Simulation summary

* Mn2As2Se5 (P63/mmc): r2SCAN+rVV10 E_f -0.46 eV per atom
* rhombohedral InAl2TiO6 (indium aluminum titanium oxide) (R-3): r2SCAN+U E_f -2.96 eV per atom
* trigonal Sr3RuSb3 (strontium ruthenium antimonide) (P3m1): r2SCAN meta-GGA E_f -0.92 eV per atom
* rhombohedral diiron triselenide (R-3c): r2SCAN meta-GGA E_f -0.31 eV per atom